DFT results

transition-state theory on r2SCAN+rVV10 predicts that the reaction Al-O + H2O → Al-OH + H-O of one molecule with one Al-O bond in a-LaAlO3 (one representative site: d(Al–O) = 1.78 Å, attacked Al neighbors 4 O, leaving O neighbors 2 Al + 1 La, ∠Al–O–X = 114°, 122° from this bond) (remark: not checked against measurements; a learned potential made the glass; other bonds change too; the search is unsure in glasses with a metal; no tunnelling or back reaction) has a log10 per-bond rate (s⁻¹, equilibrated with 1 bar of gas, 400 °C) of -3.9 and a log10 per-bond rate (s⁻¹, equilibrated with 1 bar of gas, 900 °C) of -0.2.
transition-state theory on r2SCAN+rVV10 predicts that the reaction Ca-O + H2 → Ca-H + H-O of one molecule with one Ca-O bond in a-CaMgSi2O6 (at one 2.45 Å bond picked for a low product, with the attacked Ca bonded to 5 O, and the leaving O to 1 Si, 1 Mg and 1 Ca at angles of 98° and 137° to the bond) (remark: not checked against measurements; a learned potential made the glass; other bonds change too; the search is unsure in glasses with a metal; no tunnelling or back reaction) has a log10 per-bond rate (s⁻¹, equilibrated with 1 bar of gas, 400 °C) of -3.1 and a log10 per-bond rate (s⁻¹, equilibrated with 1 bar of gas, 900 °C) of 0.9.
transition-state theory on r2SCAN+rVV10 gives the reaction Ge-Ge + NH3 → Ge-NH2 + H-Ge of one molecule with one Ge-Ge bond in a-GeSe (at a 2.64 Å bond chosen as representative, where the Ge under attack is bound to 2 Se and 1 Ge and the departing Ge to 2 Se and 2 Ge, the latter's back bonds at 109°, 111° and 131° to the bond) (remark: not checked against measurements; a learned potential made the glass; other bonds change too; may be several orders of magnitude too high; includes a lasting rearrangement of the glass; no tunnelling or back reaction) a log10 per-bond rate (s⁻¹, equilibrated with 1 bar of gas, 25 °C) of -32.4.
transition-state theory on r2SCAN+rVV10 gives the reaction Si-O + CH3OH → Si-OCH3 + H-O of one molecule with one Si-O bond in a-La2Si2O7 (for one 1.62 Å Si–O bond chosen for a low-energy transition state, attacked Si bonded to 4 O, leaving O bonded to 1 Si and 2 La at 85° and 125° to that bond) (remark: not checked against measurements; a learned potential made the glass; other bonds change too; the search is unsure in glasses with a metal; rough, as the saddle's unstable mode wasn't resolved; no tunnelling or back reaction) a log10 per-bond rate (s⁻¹, equilibrated with 1 bar of gas, 400 °C) of 3.0 and a log10 per-bond rate (s⁻¹, equilibrated with 1 bar of gas, 900 °C) of 3.2.
transition-state theory on r2SCAN+rVV10 predicts that the reaction Ga-O + NH3 → Ga-NH2 + H-O of one molecule with one Ga-O bond in a-InGaZnO4 (one representative site: d(Ga–O) = 1.84 Å, attacked Ga neighbors 4 O, leaving O neighbors 2 Ga + 1 Zn, ∠Ga–O–X = 111°, 113° from this bond) (remark: not checked against measurements; a learned potential made the glass; other bonds change too; may be several orders of magnitude too high; the search is unsure in glasses with a metal; the attacked bond doesn't fully break; no tunnelling or back reaction) has a log10 per-bond rate (s⁻¹, equilibrated with 1 bar of gas, 25 °C) of -39.1.
transition-state theory on r2SCAN+rVV10 gives the reaction Si-O + H2O → Si-OH + H-O of one molecule with one Si-O bond in a-TiSi2O6 (one representative 1.61 Å Si–O bond in a 139° Si–O–Ti linkage, with 4 O ligands on the attacked Si and 1 Si and 1 Ti on the leaving O) (remark: not checked against measurements; a learned potential made the glass; other bonds change too; may be several orders of magnitude too high; the search is unsure in glasses with a metal; the attacked bond doesn't fully break; a higher saddle may lie on the way; counted from a lower form of the glass; no tunnelling or back reaction) a log10 per-bond rate (s⁻¹, equilibrated with 1 bar of gas, 25 °C) of -12.4.
transition-state theory on r2SCAN+rVV10 gives the reaction Ta-N + H2 → Ta-H + H-N of one molecule with one Ta-N bond in amorphous Ta3N5 (at one 2.18 Å bond picked as typical, with the attacked Ta bonded to 6 N, and the leaving N to 3 Ta at angles of 92° and 95° to the bond) (remark: not checked against measurements; a learned potential made the glass; the search is unsure in glasses with a metal; the attacked bond doesn't fully break; no tunnelling or back reaction) a log10 per-bond rate (s⁻¹, equilibrated with 1 bar of gas, 400 °C) of -8.8 and a log10 per-bond rate (s⁻¹, equilibrated with 1 bar of gas, 900 °C) of -2.3.
transition-state theory on r2SCAN+rVV10 predicts that the reaction Si-Si + CH3OH → Si-OCH3 + H-Si of one molecule with one Si-Si bond in a-Si:H (10% H, H12Si108 cell) (reaction at one typical bond 2.36 Å long, with 4 Si around the attacked silicon and 4 Si around the outgoing one, whose remaining bonds lie 88°, 102° and 111° from the reacting bond) (remark: not checked against measurements; a learned potential made the glass; some cells of the glass have a lower form; may be several orders of magnitude too high; the highest of 3 saddles; no tunnelling or back reaction) has a log10 per-bond rate (s⁻¹, equilibrated with 1 bar of gas, 25 °C) of -44.9.